At the harmonic transition-state theory on RPBE//rev-vdW-DF2 level, cyclopentadienyl formation via cyclo[CH(SiI₂)CHCHCHCH]* → C5H5* + SiI₂* on MnP-type RhSi(011) with Si termination (lattice constants b < a < c) shows a log10 k_f(200 °C) in s⁻¹ of 4.2, a log10 k_f(300 °C) in s⁻¹ of 5.8, a log10 k_f(400 °C) in s⁻¹ of 7.0 and a lg(k_rev/s⁻¹) at 300 °C, site-normalised, unit coverages of 6.2.